{"formula": "FeGa2S4 (iron thiogallate)", "sg": "I-4", "xc": "r²SCAN", "mean Bader basin volume (Fe) [Å³]": 13.4, "mean Bader basin volume (Ga) [Å³]": 12.5, "mean Bader basin volume (S) [Å³]": 27.5}
{"formula": "BaSrAu2Bi2", "sg": "P-3m1", "xc": "r²SCAN+rVV10", "mean Bader basin volume (Ba) [Å³]": 28.4, "mean Bader basin volume (Sr) [Å³]": 20.0, "mean Bader basin volume (Au) [Å³]": 31.4, "mean Bader basin volume (Bi) [Å³]": 36.4}
{"formula": "Cl6CsP", "sg": "R-3m", "xc": "r²SCAN+rVV10", "mean Bader basin volume (Cs) [Å³]": 38.9, "mean Bader basin volume (P) [Å³]": 6.9, "mean Bader basin volume (Cl) [Å³]": 29.2}
{"formula": "Na4Sc3CrSe8", "sg": "R-3m", "xc": "r²SCAN", "mean Bader basin volume (Na) [Å³]": 9.4, "mean Bader basin volume (Sc) [Å³]": 10.7, "mean Bader basin volume (Cr) [Å³]": 11.3, "mean Bader basin volume (Se) [Å³]": 34.7}
{"formula": "spinel calcium ferrite", "xc": "r²SCAN+U", "mean Bader basin volume (Ca) [Å³]": 13.0, "mean Bader basin volume (Fe) [Å³]": 8.0, "mean Bader basin volume (O) [Å³]": 14.1}
{"formula": "Ca6Sn2ON", "sg": "Fm-3m", "xc": "r²SCAN", "mean Bader basin volume (Ca) [Å³]": 14.4, "mean Bader basin volume (Sn) [Å³]": 52.5, "mean Bader basin volume (O) [Å³]": 17.0, "mean Bader basin volume (N) [Å³]": 19.3}
{"formula": "CaLiNp2O8", "sg": "Cm", "xc": "r²SCAN+U", "mean Bader basin volume (Li) [Å³]": 3.6, "mean Bader basin volume (Ca) [Å³]": 11.6, "mean Bader basin volume (Np) [Å³]": 14.2, "mean Bader basin volume (O) [Å³]": 15.1}
{"formula": "GeLa2N", "sg": "Cmcm", "xc": "r²SCAN", "mean Bader basin volume (La) [Å³]": 23.6, "mean Bader basin volume (Ge) [Å³]": 25.7, "mean Bader basin volume (N) [Å³]": 18.6}
{"formula": "S6Sc2TeTl2", "sg": "C2/m", "xc": "r²SCAN+rVV10", "mean Bader basin volume (Tl) [Å³]": 30.2, "mean Bader basin volume (Sc) [Å³]": 10.2, "mean Bader basin volume (Te) [Å³]": 18.9, "mean Bader basin volume (S) [Å³]": 28.6}
{"formula": "H3O8P2Rb3", "sg": "C2/m", "xc": "r²SCAN", "mean Bader basin volume (Rb) [Å³]": 26.0, "mean Bader basin volume (H) [Å³]": 1.1, "mean Bader basin volume (P) [Å³]": 2.9, "mean Bader basin volume (O) [Å³]": 17.5}
{"formula": "AlHf3Mn8", "sg": "Cm", "xc": "r²SCAN", "mean Bader basin volume (Hf) [Å³]": 15.5, "mean Bader basin volume (Mn) [Å³]": 15.4, "mean Bader basin volume (Al) [Å³]": 14.9}
{"formula": "Cl8H2KNb", "sg": "P-1", "xc": "r²SCAN+rVV10", "mean Bader basin volume (K) [Å³]": 21.2, "mean Bader basin volume (Nb) [Å³]": 10.7, "mean Bader basin volume (H) [Å³]": 3.8, "mean Bader basin volume (Cl) [Å³]": 30.8}
{"formula": "LaNi10Y", "sg": "Pmmm", "xc": "r²SCAN", "mean Bader basin volume (La) [Å³]": 19.1, "mean Bader basin volume (Y) [Å³]": 14.1, "mean Bader basin volume (Ni) [Å³]": 13.0}
{"formula": "TaPd2Au6", "sg": "C2/m", "xc": "r²SCAN", "mean Bader basin volume (Ta) [Å³]": 12.8, "mean Bader basin volume (Pd) [Å³]": 15.7, "mean Bader basin volume (Au) [Å³]": 17.9}
{"formula": "C30H41KO6Si", "sg": "R3m", "xc": "r²SCAN+rVV10", "mean Bader basin volume (K) [Å³]": 20.1, "mean Bader basin volume (H) [Å³]": 7.4, "mean Bader basin volume (Si) [Å³]": 4.8, "mean Bader basin volume (C) [Å³]": 10.4, "mean Bader basin volume (O) [Å³]": 12.8}
{"formula": "Ag5Sb3", "sg": "Cmmm", "xc": "r²SCAN", "mean Bader basin volume (Ag) [Å³]": 18.9, "mean Bader basin volume (Sb) [Å³]": 24.6}
{"formula": "Pd2Sn9Sr3", "sg": "Immm", "xc": "r²SCAN", "mean Bader basin volume (Sr) [Å³]": 20.7, "mean Bader basin volume (Pd) [Å³]": 22.9, "mean Bader basin volume (Sn) [Å³]": 30.2}
{"formula": "AuLaPdZn", "sg": "R3m", "xc": "r²SCAN", "mean Bader basin volume (La) [Å³]": 22.1, "mean Bader basin volume (Pd) [Å³]": 22.6, "mean Bader basin volume (Au) [Å³]": 25.8, "mean Bader basin volume (Zn) [Å³]": 15.3}
{"formula": "C9La7Ru4", "sg": "C2/m", "xc": "r²SCAN", "mean Bader basin volume (La) [Å³]": 22.1, "mean Bader basin volume (Ru) [Å³]": 21.8, "mean Bader basin volume (C) [Å³]": 13.5}
{"formula": "Ca3Cs4H10", "sg": "I4/mmm", "xc": "r²SCAN", "mean Bader basin volume (Cs) [Å³]": 38.4, "mean Bader basin volume (Ca) [Å³]": 14.6, "mean Bader basin volume (H) [Å³]": 16.0}
{"formula": "AgBa2Cu", "sg": "Pmc2_1", "xc": "r²SCAN", "mean Bader basin volume (Ba) [Å³]": 34.1, "mean Bader basin volume (Cu) [Å³]": 32.0, "mean Bader basin volume (Ag) [Å³]": 36.3}
{"formula": "Cl3Gd3O6W", "sg": "P6_3/m", "xc": "r²SCAN", "mean Bader basin volume (Gd) [Å³]": 14.3, "mean Bader basin volume (W) [Å³]": 8.8, "mean Bader basin volume (O) [Å³]": 11.5, "mean Bader basin volume (Cl) [Å³]": 23.4}
{"formula": "ordered NiGe0.5Si0.5", "sg": "Pmn2_1", "xc": "r²SCAN", "mean Bader basin volume (Ni) [Å³]": 11.9, "mean Bader basin volume (Ge) [Å³]": 14.3, "mean Bader basin volume (Si) [Å³]": 12.2}
{"formula": "IrLa4Ru", "sg": "Cmmm", "xc": "r²SCAN", "mean Bader basin volume (La) [Å³]": 30.5, "mean Bader basin volume (Ru) [Å³]": 36.6, "mean Bader basin volume (Ir) [Å³]": 38.7}